Compound; System; Functional; Remark; Result
glassy MgAl₂O₄; one Ne atom; transition-state theory on rev-vdW-DF2 on r2SCAN+rVV10 geometries; "not checked against measurements; a learned potential made the glass; uncertain by an order of magnitude or more; a real film may be far more permeable"; "base-10 logarithm of the dilute-gas permeability P in mol/(m s Pa) at 25 °C, median across 5 cells -57.2; base-10 logarithm of the dilute-gas permeability P in mol/(m s Pa) at 200 °C, median across 5 cells -41.3; base-10 logarithm of the dilute-gas permeability P in mol/(m s Pa) at 400 °C, median across 5 cells -33.2"
glassy SnO₂; one Ar atom, at one cell's bottleneck, in a ring of 5 Sn and 5 O atoms, centred 1.46 Å from the nearest atom of the undisturbed glass, closest contact Ar to O 2.46 Å; transition-state theory on r2SCAN+rVV10; "not checked against measurements; a learned potential made the glass; bonds of the glass change; uncertain by an order of magnitude or more; a real film may be far more permeable"; "log10 permeability coefficient (mol m⁻¹ s⁻¹ Pa⁻¹) for that cell at 25 °C, dilute gas -82.0; log10 permeability coefficient (mol m⁻¹ s⁻¹ Pa⁻¹) for that cell at 200 °C, dilute gas -57.0; log10 permeability coefficient (mol m⁻¹ s⁻¹ Pa⁻¹) for that cell at 400 °C, dilute gas -44.3"